First-principles data

[r2SCAN+D3(BJ)] Y5AgCu2 (#140), C_i (q = 0) center, 32-site supercell: density of states within about 0.4 eV of the Fermi level = 1.004 states/eV per atom
[WC] BaCaFe2O6 (#123): density of states within about 0.4 eV of the Fermi level = 0.244 states/eV per atom, spin polarisation near the Fermi level = -30.80 %, largest spin moment on one atom = 2.843 μB
[hybrid DFT (HSE06)] In5N2PAs2 (#8): density of states within about 0.4 eV of the Fermi level = 0.020 states/eV per atom
[DFT (PBEsol)] Sr14CaMg (P4/mmm), neutral Sr vacancy (site 4 of 5), 32-atom cell: density of states within about 0.4 eV of the Fermi level = 1.315 states/eV per atom